First-principles data

MgO, (110)-oriented slab, t ≈ 7 Å, outermost Mg atoms replaced with Zn
functional: RPBE
calculated minimum direct band gap: 0.894 eV

Sb2Se2Te (R3m), freestanding sheet, 1L
functional: PBE0@PBE
remark: doubtful
EA: 4.27 eV

CrS2 (I-42d)
functional: LDA
remark: doubtful: it includes the strain energy of another functional's geometry
formation enthalpy: -0.40 eV per atom

HfTiSi4 (Amm2), Ga substituting for Si (site 3 of 4), 12.5% Ga
functional: revPBE
DOS within ~0.4 eV of EF: 0.257 states/eV per atom